DFT results

When cubic CdTe ((111)-plane biaxial strain: +1%) is calculated with Stillinger-Weber (force field), the strain energy E_s is 1.697 meV per atom and the average in-plane normal stress (+ tensile, − compressive) is 0.792 GPa.

We ran r2SCAN on monoclinic Ge4Sn2S4TeSe (Cm) ((001) in-plane biaxial strain of -1.5%, no out-of-plane cell relaxation) (remark: doubtful: it relaxed to a cell whose proportions differ from the given one's by over 8%) and found that its strain energy E_s is 3.263 meV per atom and its average in-plane normal stress (+ tensile, − compressive) is -1.471 GPa.

When CsTiO6Cl (P312) (-2.4% biaxial strain in the (0001) plane) is calculated with r2SCAN, the strain energy E_s is 14.37 meV per atom and the average in-plane normal stress (+ tensile, − compressive) is -6.404 GPa.

We ran MACE-MPA-0+D3(BJ) (machine-learned potential) on monoclinic YScAl2N4 (C2/m) ((010)-plane biaxial strain: +2.4%) and found that its strain energy E_s is 15.94 meV per atom and its average in-plane normal stress (+ tensile, − compressive) is 9.524 GPa.

We ran PBEsol on rhombohedral BaSrAsI (R3m) ((11-20)-plane biaxial strain: +1.6%) and found that its strain energy E_s is 2.854 meV per atom and its average in-plane normal stress (+ tensile, − compressive) is 0.810 GPa.

When monoclinic MgCd2HgS4 (Pm) (+2.4% uniaxial deformation along [001], cell otherwise fixed) is calculated with LDA, the strain energy E_s is 3.557 meV per atom and the uniaxial stress (tension positive) is 1.978 GPa.

We ran EAM (force field) on tetragonal Pt2Pd3 (I4/mmm) ((110)-plane biaxial strain: +0.5%) and found that its strain energy E_s is 0.452 meV per atom and its average in-plane normal stress (+ tensile, − compressive) is 0.971 GPa.

We ran r2SCAN on orthorhombic Rb2Li2CaZnSe4 (C222) (sheared by +3.38% between the [010] and [001] axes) and found that its strain energy E_s is 0.593 meV per atom and its shearing stress is 0.204 GPa.

We ran Tersoff (force field) on orthorhombic ordered Ge0.75Si0.25 (Pmma) ((010) in-plane biaxial strain of +3%, no out-of-plane cell relaxation) and found that its strain energy E_s is 23.21 meV per atom and its average in-plane normal stress (+ tensile, − compressive) is 5.284 GPa.

When SrCaNI (P-3m1) (-1.5% biaxial strain in the (0001) plane) is calculated with PBEsol, the strain energy E_s is 4.228 meV per atom and the average in-plane normal stress (+ tensile, − compressive) is -1.931 GPa.

When rhombohedral SrCdAsI (R-3m) ((0001)-plane biaxial strain: +2%) is calculated with PET-OMat-S+D3(BJ) (machine-learned potential), the strain energy E_s is 4.939 meV per atom and the average in-plane normal stress (+ tensile, − compressive) is 1.202 GPa.

We ran PET-OMat-S+D3(BJ) (machine-learned potential) on monoclinic WAlO4 (C2/m) ((010)-plane biaxial strain: -1%) (remark: doubtful) and found that its strain energy E_s is 2.589 meV per atom and its average in-plane normal stress (+ tensile, − compressive) is -3.953 GPa.

We ran PET-OMat-S (machine-learned potential) on orthorhombic ordered Cd0.5Zn0.5Te (Pmm2) ((001)-plane biaxial strain: -2%) and found that its strain energy E_s is 3.927 meV per atom and its average in-plane normal stress (+ tensile, − compressive) is -0.974 GPa.

We ran r²SCAN+SOC on trigonal Pb4Cd2Se5Te (P-3m1) ((0001)-plane biaxial strain: -0.75%) and found that its strain energy E_s is 0.802 meV per atom and its average in-plane normal stress (+ tensile, − compressive) is -0.617 GPa.

We ran MACE-MPA-0 (machine-learned potential) on trigonal GeSi10C (P3m1) ((0001)-plane biaxial strain: -2%) and found that its strain energy E_s is 8.266 meV per atom and its average in-plane normal stress (+ tensile, − compressive) is -3.487 GPa.

We ran PBEsol on tetragonal TaNbCo2Si2 (P-4m2) ((001) in-plane biaxial strain of +1.5%, no out-of-plane cell relaxation) and found that its strain energy E_s is 9.765 meV per atom and its average in-plane normal stress (+ tensile, − compressive) is 7.002 GPa.

We ran MACE-MPA-0 (machine-learned potential) on fcc Ca (Fm-3m) (-1.5% uniaxial strain along [111]) and found that its strain energy E_s is 1.121 meV per atom and its uniaxial stress (tension positive) is -0.564 GPa.

We ran PET-OMAD-S (machine-learned potential) on tetragonal HfTiN2O (I4mm) ((110)-plane biaxial strain: -1.6%) and found that its strain energy E_s is 8.923 meV per atom and its average in-plane normal stress (+ tensile, − compressive) is -5.908 GPa.

We ran PBEsol on tetragonal NaHS (I4/m) ((001) in-plane biaxial strain of +2.4%, no out-of-plane cell relaxation) and found that its strain energy E_s is 2.924 meV per atom and its average in-plane normal stress (+ tensile, − compressive) is 1.083 GPa.

When monoclinic Ba2Er2O5 (C2/m) ((010)-plane biaxial strain: +2.25%) is calculated with PET-OMat-S+D3(BJ) (machine-learned potential), the strain energy E_s is 6.190 meV per atom and the average in-plane normal stress (+ tensile, − compressive) is 2.467 GPa.

When Ca2MgN2 (C2/m) (+0.5% biaxial strain in the (001) plane) is calculated with r²SCAN+D3(BJ)-ATM, the strain energy E_s is 0.430 meV per atom and the average in-plane normal stress (+ tensile, − compressive) is 0.800 GPa.

We ran Tersoff (force field) on GeSi3 (Cc) (+3% uniaxial strain along [100]) and found that its strain energy E_s is 5.857 meV per atom and its uniaxial stress (tension positive) is 3.341 GPa.

When AgCu2AuSn2 (I4mm) (+5.4% shear strain between [110] and [001]) is calculated with PET-OMat-S (machine-learned potential), the strain energy E_s is 3.511 meV per atom and the shearing stress is 0.951 GPa.

We ran MACE-MPA-0 (machine-learned potential) on TiRu2RhAl2 (Cmmm) (+2.4% uniaxial strain along [010], other dimensions held) and found that its strain energy E_s is 9.214 meV per atom and its uniaxial stress (tension positive) is 8.546 GPa.

When trigonal Zr2SnS2Se4 (P3m1) (under uniaxial strain of +1.2% in the [11-20] direction) is calculated with rVV10, the strain energy E_s is 1.108 meV per atom and the uniaxial stress (tension positive) is 1.157 GPa.

We ran PBEsol on trigonal InGa3P3Sb (P3m1) ((11-20) in-plane biaxial strain of +1.6%, no out-of-plane cell relaxation) and found that its strain energy E_s is 5.890 meV per atom and its average in-plane normal stress (+ tensile, − compressive) is 2.465 GPa.

We ran PET-OMAD-S (machine-learned potential) on tetragonal TiGeO4 (I-4m2) ((001)-plane biaxial strain: -1%) and found that its strain energy E_s is 2.024 meV per atom and its average in-plane normal stress (+ tensile, − compressive) is -2.952 GPa.

When orthorhombic PrIrPt (Imma) (under uniaxial strain of -3% in the [100] direction) is calculated with MACE-MPA-0 (machine-learned potential), the strain energy E_s is 7.737 meV per atom and the uniaxial stress (tension positive) is -4.373 GPa.

When orthorhombic InAl3P3As (Pmm2) ((001)-plane biaxial strain: +1.5%) is calculated with GFN1-xTB (tight binding), the strain energy E_s is 2.435 meV per atom and the average in-plane normal stress (+ tensile, − compressive) is 1.134 GPa.

When tetragonal Zr2SiGeO8 (I-4m2) ((110) in-plane biaxial strain of +2%, no out-of-plane cell relaxation) is calculated with PBEsol, the strain energy E_s is 13.65 meV per atom and the average in-plane normal stress (+ tensile, − compressive) is 9.254 GPa.

When tetragonal BaTeSe2 (P4mm) ((001)-plane biaxial strain: -1%) is calculated with WC, the strain energy E_s is 2.849 meV per atom and the average in-plane normal stress (+ tensile, − compressive) is -1.509 GPa.

We ran LAK on ST12 Ge ((001)-plane biaxial strain: +1.5%) and found that its strain energy E_s is 4.579 meV per atom and its average in-plane normal stress (+ tensile, − compressive) is 2.122 GPa.